First-principles data

FeSi-type PtAl, -0.8% [001] uniaxial strain | PET-MAD-S 1.6 (machine-learned potential) | energy difference ΔE with respect to the unstrained lattice: 0.586 meV/atom | uniaxial stress (tension positive): -1.604 GPa
CdMoN2 (P63mc) | PET-OMAD-S (machine-learned potential) | lowest zone-center optical phonon frequency (negative if imaginary): 34.42 cm^-1
tetragonal Ca4AsSe2Cl (I4/mmm) | MACE-MPA-0 (machine-learned potential) | Voigt–Reuss–Hill shear modulus: 28.53 GPa | modulus of elasticity (Hill average): 70.44 GPa | elastic stiffness constant C11: 104.4 GPa | elastic stiffness constant C12: 22.20 GPa | elastic stiffness constant C13: 19.15 GPa | elastic stiffness constant C33: 73.62 GPa
trigonal TaMoFe4 (P-3m1), (0001) biaxial strain, ε = -1.2% | MACE-MPA-0 (machine-learned potential) | atomic volume: 12.6 Å^3/atom
Li2MgGeTe4 (I-4) | BEEF-vdW | atomic volume: 32.3 Å^3/atom
Ir2InB (Cmcm), +1% uniaxial strain along [010] | DFT-LDA (remark: doubtful: the average over energy may be far from the value at the Fermi level itself, and can even change the other way) | DOS near EF (about ±0.2 eV): 0.322 states/eV per atom
monoclinic BaSr5O6 (C2/m) | rigid-ion Morse (force field) (remark: without LO-TO splitting) | highest Γ-point phonon frequency: 458 cm^-1
cubic CsNaMnH6 (F-43m) | MACE-MPA-0 (machine-learned potential) | lowest zone-center optical phonon frequency (negative if imaginary): -347.0 cm^-1
tetragonal ZrNbMn2 (I41/amd), collinear AFM, moments changing sign from one (001) plane to the next | BEEF-vdW (remark: doubtful: it includes the strain energy of another functional's geometry) | E − EFM (FM-initialized reference): 3.63 meV per Mn atom
monoclinic HfW2TaC4 (C2/m) | MACE-MPA-0 (machine-learned potential) | formation enthalpy: -0.37 eV per atom
Ag12Ga3Sn (P4/mmm) | PET-OMat-S (machine-learned potential) | lowest zone-center optical phonon frequency (negative if imaginary): 35.65 cm^-1
hexagonal IrNi5 (P-62m), (0001) biaxial strain, ε = -1.5% | GGA-PBEsol | DOS near EF (about ±0.2 eV): 1.603 states/eV per atom | degree of spin polarisation around EF: -45.88 % | largest on-site spin moment: 0.671 μ_B | orbital magnetic moment μL of the most magnetic species: 0.056 μ_B | energy difference ΔE with respect to the unstrained lattice: 7.344 meV/atom | average in-plane normal stress (+ tensile, − compressive): -7.393 GPa
hexagonal Lu5Sb3S (P63/mcm) | r²SCAN | calculated density: 9.960 g/cm^3 | mean NN distance: 2.922 Å | unit-cell parameter a: 8.767 Å | c: 6.374 Å | average first-shell bond length around the Lu site: 3.030 Å
tetragonal Mo2Ni (I4/mcm), (001) biaxial strain, ε = +1.6% | DFT-LDA | DOS near EF (about ±0.2 eV): 1.084 states/eV per atom
C4Br2F6Te (C2/c), at 3 GPa | r2SCAN+rVV10 | atomic volume: 15.2 Å^3/atom
Pd8Ni3Pt (P1), -1.6% uniaxial strain along [100] | EAM (force field) | atomic volume: 13.9 Å^3/atom
hexagonal BaHgIn (P63/mmc) | r²SCAN (remark: doubtful) | DOS near EF (about ±0.2 eV): 0.658 states/eV per atom
tetragonal NbAu6Ni (P4/mmm) | PET-OMat-S (machine-learned potential) | compression modulus: 148 GPa
L12 Pd3Pb | WC | reflectance (589 nm): 70.74 % | index of refraction at 589 nm: 3.013 | extinction coefficient k at 589 nm: 5.008 | index of refraction at 193 nm: 1.129 | extinction coefficient k at 193 nm: 1.852
monoclinic CH3Cl (P21/c), pressurized to 2 GPa | rev-vdW-DF2 (remark: doubtful) | direction-averaged hole mass mh (harmonic mean): 2.531 m₀
monoclinic CoTi2S4 (C2/m) | r²SCAN | atomic volume: 15.5 Å^3/atom
Ag2TeI6 (R-3) | rVV10 | compression modulus: 22 GPa
KSbF6 (Fm-3m) | DFT-LDA | formation enthalpy: -2.51 eV per atom
MnFe8Pt3Pd4 (P4mm) | MACE-MPA-0 (machine-learned potential) | atomic volume: 13.7 Å^3/atom
orthorhombic BaSr3O3 (Imm2), under biaxial strain of +1% in the (001) plane, other dimensions fixed | PBEsol+D3(BJ) | computed band-gap energy: 0.27 eV
rhombohedral LaTlS2 (R-3m), in the LaTlSe2 lattice | HSE06@PBE | computed band-gap energy: 2.99 eV
cubic Mo7Co (Im-3m) | r2SCAN+rVV10 | total magnetic moment per atom: 0.32 μB/atom
orthorhombic BaCaHf2O6 (Pmm2) | mBJ | computed smallest direct gap: 5.433 eV
orthorhombic IrCoRhAl4 (Amm2), (001) biaxial strain, ε = -1% | r²SCAN | longest center-to-vertex distance in the Al coordination polyhedron: 3.047 Å | strain component in the direction normal to (001): 0.581 %
monoclinic Hf5TiC4N2 (C2/m) | BEEF-vdW | formation enthalpy: -1.26 eV per atom
cubic ZrAl6 (Fm-3m) | PET-MAD-S 1.6 (machine-learned potential) | Voigt–Reuss–Hill shear modulus: 51.70 GPa | modulus of elasticity (Hill average): 127.6 GPa | elastic stiffness constant C11: 134.7 GPa | elastic stiffness constant C12: 52.72 GPa | elastic stiffness constant C44: 60.40 GPa | Poisson's ratio (Voigt–Reuss–Hill average): 0.234
triclinic C6Cl8O4 (P-1) | r2SCAN+rVV10 (remark: doubtful) | direction-averaged hole mass mh (harmonic mean): 5.495 m₀